DFT results

fluorinated monoclinic ZrO2(-111), with 18.0 F per nm², reaction Zr* + 4 F* + 2 HI(g) → Zr vacancy + ZrF2I2(g) + 2 HF(g) at a top Zr atom (originally bonded to already come out onto the surface, 6.4 Å from its site, and has 6 F), in a rebuilt form of the surface, 1.33 nm² cell | ωB97M-V//r2SCAN+rVV10 (remark: r2SCAN+rVV10 missed its lab check on which materials etch; the surface has many rebuilt forms, and lower ones may exist; the surface is metastable, as it has a lower form) | ΔE_overall per atom removed: 3.25 eV
gas-phase ion-pair formation e⁻ + Mo(NtBu)2(OH) → Mo(NtBu)2⁺ + OH⁻ + e⁻ | r2SCAN-D4//ωB97X-D3(BJ) (remark: not checked against measurements) | 0 K thermochemical threshold energy: 9.29 eV
Mo3Si in Pm-3n, Si on Mo's site paired with one Mo vacancy | RPBE (remark: the same calculation in r2SCAN missed its lab check on diffusion in compounds) | activation energy for migration: 1.47 eV | Q (formation plus migration), stoichiometric crystal at 300 °C: 4.88 eV
gas-phase dissociative ionization e⁻ + SH(NMe2) → S(NMe2)⁺ + H + 2 e⁻ | r2SCAN-D4//ωB97X-D3(BJ) (remark: not checked against measurements) | 0 K thermochemical threshold energy: 10.58 eV
gas-phase ion-pair formation e⁻ + GeMe3(OPh) → GeMe3⁺ + OPh⁻ + e⁻ | PBE0-D3(BJ)//ωB97X-D3(BJ) (remark: not checked against measurements) | 0 K thermochemical threshold energy: 7.32 eV
SiH3OH adsorbed on Si-terminated Mo5Si3(110) | RPBE//rev-vdW-DF2 (remark: the same calculation in rev-vdW-DF2 missed its lab check) | chemisorption or physisorption energy (negative if bound): -0.68 eV | E_form (ref. H2O(g), SiH4(g), H2(g)): -1.18 eV
hydroxylated α-Al2O3(0001) (15.3 bridging OH/nm²), surface O atom (bonded to H and Al, and to Ta of the adsorbate; donating 2 H bonds to O; 0.4 Å above the adsorbate-free surface's top heavy atom) beside intact adsorbed TaF5, adsorption density 0.73 nm⁻² | r2SCAN+rVV10 (remark: a bond of the surface opens) | d(O–H): 1.00 Å | d(O–Al): 1.96 Å | distance from surface O to the bonded Ta atom of the adsorbate: 2.10 Å | r(H···O) of the shortest donated H-bond: 1.87 Å
non-crystalline InGaZnO4 formed by cooling at 270 kelvin per picosecond, O atom (bonded to 3 In and 1 Zn; 3.90 Å from the defect) at interstitial H (charge +1; as a hydroxyl; nearest metals Zn at 2.6 Å, Zn at 2.6 Å, Zn at 2.7 Å, In at 2.9 Å and Ga at 3.1 Å) | DFT (r2SCAN) (remark: such values missed their lab check; a learned potential made the glass) | ¹⁷O quadrupole coupling constant (C_Q): -3.11 MHz | η (EFG): 0.23
amorphous Si3N4 with 4.3 NH2 and 4.3 NH per nm², bis(2,4-dimethylpentadienyl)ruthenium adsorbed on a full inhibitor layer of acetic acid (bound by AcOH + NH2* → C2H3O2* + NH3; 4.3 per nm²), less one molecule per cell,, 1.16 nm² cell, gas at 10 Pa | transition-state theory on HSE06-D3(BJ)//r2SCAN+rVV10 (remark: not checked against measurements; one patch of a glass that a learned potential made; the slab has a lower form; with estimated vibrations) | log10 θ_mol,eq (fractional, non-reactive) at 250 °C: -7.5
reaction PH2(SH)(g) + e⁻ → PH(SH)⁻(g) + H(g) | B2GP-PLYP-D3(BJ)//ωB97X-D3(BJ) (remark: not checked against measurements) | 0 K thermochemical threshold energy: 1.86 eV
amorphous SiBCN with 8 at.% H (Si28B24N54C8H10 model), reaction Si-N + H2 → Si-H + H-N of one molecule with one Si-N bond, at one 1.9 Å bond picked for a low product, with the attacked Si bonded to 3 N and 1 C, and the leaving N to 1 B and 2 Si at angles of 103° and 154° to the bond, with the molecule beside it, before it reacts | r2SCAN+rVV10 (remark: the glass is a bond-switching model; other bonds change too) | Si–N distance for the scissile bond (attacked to departing atom): 1.96 Å | Si···H separation of the attacked centre and the guest molecule's attacking atom: 2.31 Å | interatomic distance between the reacting molecule's attacking H and the migrating H: 0.75 Å | distance of the transferred hydrogen atom from the leaving nitrogen atom: 2.11 Å
F atom loss from gaseous WF2 to form WF | B2GP-PLYP-D3(BJ)//ωB97X-D3(BJ) (remark: not checked against measurements; a ground state's spin is unsure) | BDE at 0 K: 6.54 eV